Simulation summary

ScPO4 in I-4, +0.8% biaxial strain parallel to (001) by HSEsol => computed direct band gap 6.778 eV